Within PET-MAD-S 1.6 (machine-learned potential), TaNb5C6 (R32) (-1.5% biaxial strain in the (0001) plane) is found to have a strain energy of 12.62 meV atom⁻¹ and a mean in-plane stress (negative in compression) of -10.85 GPa. A free-standing 2D crystal of AlSe (biaxially strained in plane by -1%) was studied in GGA-PBEsol, where its strain energy equals 2.077 meV atom⁻¹ and its mean normal membrane stress (tension positive) equals -0.981 N/m. hexagonal HgO ((10-10)-plane biaxial strain: +1.5%, cell clamped out of plane) was studied in r²SCAN+D3(BJ), where its strain energy equals 1.683 meV atom⁻¹ and its mean in-plane stress (negative in compression) equals 1.406 GPa. cubic TiS2 (Fd-3m) (-1% biaxial strain in the (110) plane) was studied in LDA, where its strain energy equals 1.492 meV atom⁻¹ and its mean in-plane stress (negative in compression) equals -1.333 GPa. Within PET-OMat-S (machine-learned potential), Au5AgSb (P4/mmm) (-4.5% biaxial strain in the (100) plane, other dimensions held) is found to have a strain energy of 61.72 meV atom⁻¹ and a mean in-plane stress (negative in compression) of -12.36 GPa. C<sub>2</sub>H<sub>8</sub>FN<sub>4</sub>O<sub>4</sub>P (Cc, no. 9) (uniaxial strain ∥ [001]: -1.5%, transverse dimensions constant) was studied in rVV10, where its strain energy equals 0.154 meV atom⁻¹ and its uniaxial stress (tension positive) equals -0.462 GPa. Within MACE-MPA-0 (machine-learned potential), pyrite-type SnO<sub>2</sub> (Pa-3, no. 205) (+1.12% shear deformation between [110] and [001]) is found to have a strain energy of 0.443 meV atom⁻¹ and a shearing stress of 1.103 GPa. GdTe2 (P4/nmm) (+1% uniaxial strain along [001]) was studied in PET-OMat-S (machine-learned potential), where its strain energy equals 0.797 meV atom⁻¹ and its uniaxial stress (tension positive) equals 0.819 GPa. Within MACE-MPA-0 (machine-learned potential), Ti<sub>2</sub>AlN (P6<sub>3</sub>/mmc, no. 194) (-1.5% (11-20) biaxial strain) is found to have a strain energy of 7.157 meV atom⁻¹ and a mean in-plane stress (negative in compression) of -5.909 GPa. Within MACE-MPA-0 (machine-learned potential), CrMoPt2Ni12 (Cmmm) (+4.5% shear strain between [001] and [010]) is found to have a strain energy of 4.345 meV atom⁻¹ and a shearing stress of 2.562 GPa. Within PET-OMat-S (machine-learned potential), Rb2UBr6 (Fm-3m) (+1.5% biaxial strain in the (001) plane) is found to have a strain energy of 0.640 meV atom⁻¹ and a mean in-plane stress (negative in compression) of 0.165 GPa. Within PET-OMAD-S (machine-learned potential), In<sub>2</sub>Ga<sub>3</sub>As<sub>4</sub>Sb (I-4m2, no. 119) (uniaxial strain ε = +2% along [100]) is found to have a strain energy of 2.234 meV atom⁻¹ and a uniaxial stress (tension positive) of 1.356 GPa. Within MACE-MPA-0 (machine-learned potential), Zr<sub>2</sub>WRu<sub>3</sub>Si<sub>3</sub> (Amm2, no. 38) ((001)-plane biaxial strain: +3%, cell clamped out of plane) is found to have a strain energy of 35.11 meV atom⁻¹ and a mean in-plane stress (negative in compression) of 11.15 GPa. stannite-type Cu<sub>2</sub>CdSnS<sub>4</sub> (uniaxial strain ε = +1% along [100]) was studied in r²SCAN, where its strain energy equals 0.249 meV atom⁻¹ and its uniaxial stress (tension positive) equals 0.419 GPa. Co<sub>2</sub>Pd<sub>2</sub>Cu<sub>3</sub> (Imm2, no. 44) (uniaxial strain ∥ [100]: +2%, transverse dimensions constant) was studied in EAM (force field), where its strain energy equals 3.218 meV atom⁻¹ and its uniaxial stress (tension positive) equals 3.969 GPa. CdHgZn<sub>2</sub>Te<sub>4</sub> (Cm, no. 8) (-0.5% (001) biaxial strain) was studied in Stillinger-Weber (force field), where its strain energy equals 0.347 meV atom⁻¹ and its mean in-plane stress (negative in compression) equals -0.360 GPa.